Calculated properties

Within r2SCAN meta-GGA, triclinic BaNdEuNbO6 (P-1, No. 2) is found to have a volumetric mass density of 6.78 g/cm3 and an E_compound − E_competing phases of 39 meV per atom.

Within r2SCAN meta-GGA, BaCaSi (Pnma) is found to have a volumetric mass density of 3.44 g/cm3, an E_compound − E_competing phases of -39 meV per atom and a cohesive energy per atom of 3.46 eV per atom.

Within r2SCAN meta-GGA, monoclinic AgMnO4 (P21/c, No. 14) is found to have a volumetric mass density of 4.66 g/cm3, an E_compound − E_competing phases of 75 meV per atom and a cohesive energy per atom of 3.90 eV per atom. In experiments on AgMnO4 (P21/c), the density is 4.49 g/cm³ (298 K).

Within r2SCAN meta-GGA, orthorhombic CaGd2O4 (Pnma, No. 62) is found to have a volumetric mass density of 7.02 g/cm3, an E_compound − E_competing phases of 75 meV per atom and a cohesive energy per atom of 6.57 eV per atom.

monoclinic Ag8Cd4FeSn3Se12S4 (Cm, No. 8) was studied in r²SCAN+rVV10, where its volumetric mass density equals 5.58 g/cm3, its E_compound − E_competing phases equals 49 meV per atom, its cohesive energy per atom equals 3.20 eV per atom and its DOS at EF equals 0.21 per eV per atom.

triclinic Y15VSe16S16 (P1, No. 1) was studied in r2SCAN meta-GGA, where its volumetric mass density equals 4.50 g/cm3, its E_compound − E_competing phases equals 13 meV per atom and its cohesive energy per atom equals 5.09 eV per atom.

tetragonal LaMgPdSi2 (I-4m2, No. 119) was studied in r²SCAN+rVV10, where its volumetric mass density equals 5.65 g/cm3, its E_compound − E_competing phases equals -19 meV per atom, its cohesive energy per atom equals 4.83 eV per atom and its DOS at EF equals 0.25 per eV per atom.

cubic Sc6Al2N (Fm-3m, No. 225) was studied in r2SCAN meta-GGA, where its volumetric mass density equals 3.22 g/cm3, its E_compound − E_competing phases equals 50 meV per atom, its cohesive energy per atom equals 4.76 eV per atom and its DOS at EF equals 0.90 per eV per atom.

Within r²SCAN+rVV10, MnP-type PtSi is found to have a volumetric mass density of 12.39 g/cm3, an E_compound − E_competing phases of -38 meV per atom, a cohesive energy per atom of 6.15 eV per atom and a DOS at EF of 0.22 per eV per atom. When it is measured, the density is 12.394 g/cm³ (MnP type, X-ray density).

Within r2SCAN meta-GGA, orthorhombic TaNb4C5 (Immm, No. 71) is found to have a volumetric mass density of 9.06 g/cm3, an E_compound − E_competing phases of 11 meV per atom, a cohesive energy per atom of 7.81 eV per atom and a DOS at EF of 0.35 per eV per atom.

Within r2SCAN meta-GGA, MgTi16Fe15 (Fm-3m) is found to have a volumetric mass density of 6.53 g/cm3, an E_compound − E_competing phases of 44 meV per atom, a cohesive energy per atom of 4.75 eV per atom and a DOS at EF of 0.21 per eV per atom.

orthorhombic ScRhZn (Cmcm, No. 63) was studied in r2SCAN meta-GGA, where its volumetric mass density equals 7.14 g/cm3, its E_compound − E_competing phases equals 54 meV per atom, its cohesive energy per atom equals 4.39 eV per atom and its DOS at EF equals 0.56 per eV per atom.

Within r2SCAN meta-GGA, cubic CoCu3Al4 (Im-3m, No. 229) is found to have a volumetric mass density of 5.97 g/cm3, an E_compound − E_competing phases of 38 meV per atom, a cohesive energy per atom of 4.13 eV per atom and a DOS at EF of 0.27 per eV per atom.

Within r2SCAN meta-GGA, trigonal MnFe4Ga (P3m1, No. 156) is found to have a volumetric mass density of 7.92 g/cm3, a cohesive energy per atom of 4.17 eV per atom and a DOS at EF of 0.644 per eV per atom.

Within r²SCAN+rVV10, orthorhombic TaSbO4 (Pbcn, No. 60) is found to have a volumetric mass density of 7.25 g/cm3, an E_compound − E_competing phases of 148 meV per atom and a cohesive energy per atom of 6.08 eV per atom. Experiment gives TaSbO4 (stibiotantalite, Pna21) a density of 7.46 g/cm³.

Within r2SCAN meta-GGA, TbIrGa3 (Pnma) is found to have a volumetric mass density of 9.99 g/cm3, an E_compound − E_competing phases of 61 meV per atom and a DOS at EF of 0.33 per eV per atom.

Within r2SCAN meta-GGA, C15b MgCu4Sn is found to have a volumetric mass density of 7.74 g/cm3, an E_compound − E_competing phases of -26 meV per atom, a cohesive energy per atom of 3.54 eV per atom and a DOS at EF of 0.14 per eV per atom.

Within r²SCAN+rVV10, trigonal BaMg2P2 (P-3m1, No. 164) is found to have a volumetric mass density of 3.31 g/cm3, an E_compound − E_competing phases of -120 meV per atom and a cohesive energy per atom of 3.73 eV per atom.

orthorhombic Ru2Ir (Cmcm, No. 63) was studied in r²SCAN+rVV10, where its volumetric mass density equals 16.04 g/cm3, its E_compound − E_competing phases equals -2 meV per atom, its cohesive energy per atom equals 7.05 eV per atom and its DOS at EF equals 0.77 per eV per atom.

Within r²SCAN+rVV10, TaMoTe4 (Pmn21) is found to have a volumetric mass density of 8.36 g/cm3, an E_compound − E_competing phases of 6 meV per atom, a cohesive energy per atom of 4.42 eV per atom and a DOS at EF of 0.38 per eV per atom.

tetragonal CaPtGa3 (I4mm, No. 107) was studied in r²SCAN+rVV10, where its volumetric mass density equals 7.75 g/cm3, its E_compound − E_competing phases equals 29 meV per atom, its cohesive energy per atom equals 4.20 eV per atom and its DOS at EF equals 0.36 per eV per atom.

Within r²SCAN+rVV10, hexagonal Ca2Mg3Al (P63/mmc, No. 194) is found to have a volumetric mass density of 1.93 g/cm3, an E_compound − E_competing phases of 12 meV per atom, a cohesive energy per atom of 2.45 eV per atom and a DOS at EF of 0.44 per eV per atom.

Within r2SCAN meta-GGA, tetragonal Lu2CoGa4Ge2 (I4/mmm, No. 139) is found to have a volumetric mass density of 8.70 g/cm3, an E_compound − E_competing phases of -17 meV per atom, a cohesive energy per atom of 4.15 eV per atom and a DOS at EF of 0.21 per eV per atom.

Within r2SCAN meta-GGA, tetragonal Pd4Cu5Al (P4/mmm, No. 123) is found to have a volumetric mass density of 9.83 g/cm3, an E_compound − E_competing phases of 30 meV per atom, a cohesive energy per atom of 4.26 eV per atom and a DOS at EF of 0.27 per eV per atom.